formula; system; method; calculated smallest direct gap [eV]
iridarsenite (IrAs2); single point on the r2SCAN geometry; mTASK; 1.36